Simulation summary

formula	space group	functional	formation energy per atom [eV atom⁻¹]
post-perovskite CaPtO3	-	r²SCAN+rVV10	-1.85
Co2Ga2Ge	P-3m1	DFT (r2SCAN)	-0.15
V8BC13H13Se16	P3	DFT (r2SCAN)	-0.43
Ca2Gd2O5	C2/m	DFT (r2SCAN)	-3.43